{"compound": "Sr2Pd5Cd5", "space_group": "P-6m2", "system": "+2.4% biaxial strain in the (0001) plane, other dimensions held", "method": "PET-OMAD-S (machine-learned potential)", "energy relative to the unstrained cell [meV/atom]": 11.71, "mean in-plane stress, positive in tension [GPa]": 3.531}